Simulation summary

* rock-salt MgO, substitutional lithium impurity at the magnesium site adjacent to the hydrogen interstitial (Li(Mg)–H(i)), charge -1, spin 1/2, about C3v symmetry, nucleus: Mg with 6 O at 1.98 to 2.12 Å, 3.62 Å from the atom with the most spin, mean of 3 alike: DD-PBE0 on HSE06 geometries (remark: this charge is never the stable one) magnesium-25 quadrupole coupling constant eQV_zz/h -6.90 MHz, atomic spin population (Voronoi partitioning) 0.005 electrons